tetragonal PbTiO3 in P4mm, +3% biaxial strain in the (100) plane by DFT (LDA) → energy relative to the unstrained cell 13.82 meV/atom, mean in-plane stress, positive in tension 5.596 GPa
chalcopyrite CuGaS₂, -3% [110] uniaxial strain by DFT-PBEsol → energy relative to the unstrained cell 5.542 meV/atom, uniaxial stress, positive in tension -3.224 GPa